Calculated properties

Ni₂RhSb₆ (P3̄1m, no. 162) by DFT (r2SCAN) => stiffness coefficient c11 191 GPa, stiffness coefficient c12 63.1 GPa, stiffness coefficient c13 71.1 GPa, stiffness coefficient c33 138 GPa, stiffness coefficient c44 84.1 GPa, stiffness coefficient c15 8.6 GPa
MnPaNpO₆ (P2₁/c, no. 14) by r²SCAN+U => number of electrons in occupied 6d states per Np atom 1.5, normalized first moment of the occupied Np 6d projected density of states about the VBM -3.99 eV, number of electrons in occupied 5f states per Np atom 3.5, normalized first moment of the occupied Np 5f projected density of states about the VBM -1.55 eV, number of electrons in occupied 2p states per O atom 4.7, normalized first moment of the occupied O 2p projected density of states about the VBM -2.96 eV
TlCaMnCl₅ (C2/c, no. 15) by hybrid DFT (HSE06) => calculated Eg^dir 5.39 eV, calculated Eg (with SOC) 5.09 eV
YMo3B7 (Pnma) by DFT (r2SCAN) => stiffness coefficient c44 210 GPa, stiffness coefficient c55 176 GPa, stiffness coefficient c66 215 GPa
Cd₃SeF₄ (Cc, no. 9) by DFT (r2SCAN) => splitting of the top two valence bands 0.00 eV
FeSbSe (P2₁/c, no. 14) by DFT (r2SCAN) => Vzz(Fe) -4.82 ×10²¹ V/m², asymmetry parameter of the electric field gradient at Fe 0.21, Vzz(Sb) 34.1 ×10²¹ V/m², asymmetry parameter of the electric field gradient at Sb 0.28, Sb quadrupolar coupling constant CQ (absolute value) 448 MHz, highest ν_NQR(Sb) 132 MHz
Ca₂GaBi₂ (Cmc2₁, no. 36) by hybrid DFT (HSE06) => calculated Eg (with SOC) 0.00 eV
Nb₂VRh (P4₂/mmc, no. 131) by DFT (r2SCAN) => magnetic moment 0.00 μB per atom